Computed values

| Compound | Space group | Case | Functional | Remark | Result |
|---|---|---|---|---|---|
| trigonal LiSrZnF6(11-20) | P312, #149 | 5.1 Å thick | HSE12s | - | density of states within about 0.2 eV of the Fermi level 0.669 states/eV per atom |
| monoclinic HfZr2S2Te3Se | Cm, #8 | - | rVV10 | - | density of states within about 0.4 eV of the Fermi level 0.237 states/eV per atom; shear modulus (Hill average) 18.00 GPa; Young's modulus (Hill average) 44.23 GPa; Poisson's ratio (Hill average) 0.229 |
| tetragonal Hf2TiSi2(101) | P4/mbm, #127 | 11.3 Å thick | HSEsol | doubtful: it includes the strain energy of another functional's geometry | surface energy 2.70 J/m² |
| tetragonal RuIr4Co3(110) | P4/mmm, #123 | 3.7 Å thick | vdW-DF-cx | - | net magnetic moment 0.77 μB per atom |